Calculated properties

Q: What does DFT (PBEsol) give for the (010) surface of Pb4S3Se in P21/m (10.5 Å film)?
A: The CBM depth below vacuum is 3.89 eV.

Task: estimate the HISS result for the cubic VKCl6(110) surface in F-43m (thickness t = 13.6 Å).
Answer: CBM depth below vacuum 6.27 eV

Task: estimate the HLE17 result for a (001) film of RbNaCdO2 (about 7 Å thick (on the ordered crystal's own axes), with Cs for the outermost Rb).
Answer: CBM depth below vacuum 2.10 eV

Q: What does DFT (r2SCAN) give for the cubic CrInCs2I6(110) surface in Fm-3m (thickness t = 12.5 Å) (remark: not the ground state)?
A: The CBM depth below vacuum is 5.23 eV.

Q: What does HISS give for the triclinic InCsBr3(010) surface in P-1 (thickness t = 22.5 Å)?
A: The CBM depth below vacuum is 2.65 eV.

Task: estimate the rVV10 result for a 2D sheet of monoclinic PtZrSSe3 in Pm (number of layers: 3) (remark: doubtful).
Answer: CBM depth below vacuum 5.00 eV

Q: What does optB86b-vdW+U give for a 2D sheet of hexagonal ZnSnSeTe in P63mc (layer number N = 1) (remark: doubtful)?
A: The CBM depth below vacuum is 4.75 eV.

Task: estimate the r²SCAN+rVV10 result for the orthorhombic NiSi2P3(100) surface in Imm2 (thickness t = 7.0 Å).
Answer: CBM depth below vacuum 5.42 eV

Q: What does hybrid DFT (HSE06) give for the trigonal BiInCsH(11-20) surface in P3m1 (thickness t = 4.8 Å)?
A: The CBM depth below vacuum is 2.28 eV.

Task: estimate the hybrid DFT (HSE06) result for the trigonal Zn2Hg2S3Te(11-20) surface in P3m1 (thickness t = 6.1 Å).
Answer: CBM depth below vacuum 3.76 eV

Task: estimate the DFT-LDA result for the trigonal MgCa2O3(11-20) surface in P-3m1 (thickness t = 8.1 Å).
Answer: CBM depth below vacuum 1.32 eV

Task: estimate the DFT (r2SCAN) result for the cubic TlKCl2(110) surface in Fm-3m (thickness t = 10.6 Å).
Answer: CBM depth below vacuum 1.69 eV

Q: What does DFT (PBEsol) give for the (100) surface of Ga5As4Sb in I-4m2 (8.1 Å film)?
A: The CBM depth below vacuum is 4.02 eV.

Q: What does r²SCAN+rVV10 give for the (010) surface of Pb3S2Se in C2/c (19.0 Å film)?
A: The CBM depth below vacuum is 4.11 eV.

Q: What does hybrid DFT (HSE06) give for a neutral Y vacancy in a sheet of YSiTe3 (40-atom cell)?
A: The CBM depth below vacuum is 5.83 eV.

Task: estimate the DFT (PBEsol) result for the scheelite-type ZnSrF4(001) surface (thickness t = 11.6 Å).
Answer: CBM depth below vacuum 3.08 eV

Q: What does r²SCAN+rVV10 give for the (010) surface of KBa2BiO5 in Immm (12.9 Å film)?
A: The CBM depth below vacuum is 3.62 eV.

Q: What does DFT (r2SCAN) give for the monoclinic Zn5S2SeTe2(010) surface in Cm (thickness t = 8.1 Å)?
A: The CBM depth below vacuum is 3.29 eV.

Q: What does r²SCAN+D4 give for the neutral point defect Sb_In in a sheet of InSbSe3 (35 atoms per supercell) (remark: doubtful)?
A: The CBM depth below vacuum is 4.36 eV.

Q: What does r²SCAN+D3(BJ) give for a 2D sheet of orthorhombic SnZrS2Se2 in Pmn21 (number of layers: 2)?
A: The CBM depth below vacuum is 6.16 eV.

Task: estimate the DFT (PBEsol) result for the orthorhombic Hg4CdSSe4(100) surface in Imm2 (thickness t = 8.6 Å).
Answer: CBM depth below vacuum 4.74 eV

Q: What does HSE12 give for the monoclinic Ru2Ag3LiO6(010) surface in C2/m (thickness t = 4.4 Å) (remark: doubtful: this k-mesh is coarse for a metal)?
A: The CBM depth below vacuum is 5.14 eV.

Task: estimate the HSE12 result for a (11-20) film of Rb2YScS4 (about 8 Å thick, with K for the outermost Rb).
Answer: CBM depth below vacuum 1.77 eV

Task: estimate the r²SCAN+SOC result for the monoclinic Ga2PAs(010) surface in P21/m (thickness t = 5.9 Å).
Answer: CBM depth below vacuum 4.81 eV

Task: estimate the BEEF-vdW result for the orthorhombic Zn2HgO3(010) surface in Fdd2 (thickness t = 15.3 Å).
Answer: CBM depth below vacuum 5.43 eV

Q: What does DFT (r2SCAN) give for the (0001) surface of CdO in P63/mmc (9.5 Å film)?
A: The CBM depth below vacuum is 4.69 eV.

Q: What does HSE03 give for a 2D sheet of GaInSSe (remark: doubtful)?
A: The CBM depth below vacuum is 4.36 eV.

Task: estimate the mTASK result for a sheet of Hf2ZrS3Se3 in P31m (2 layers) (remark: doubtful).
Answer: CBM depth below vacuum 4.65 eV

Q: What does DFT-LDA give for the (010) surface of Pb2HgS3 in C2/m (14.8 Å film)?
A: The CBM depth below vacuum is 4.64 eV.

Q: What does DFT (PBEsol) give for the orthorhombic HgCd4S3Se2(100) surface in Imm2 (thickness t = 8.4 Å)?
A: The CBM depth below vacuum is 4.49 eV.

Q: What does DFT (PBEsol) give for the tetragonal Zn2AgBO4(100) surface in I-42m (thickness t = 4.7 Å)?
A: The CBM depth below vacuum is 5.24 eV.

Q: What does HISS give for the (11-20) surface of RbGdO2 in R-3m (5.3 Å film)?
A: The CBM depth below vacuum is 1.11 eV.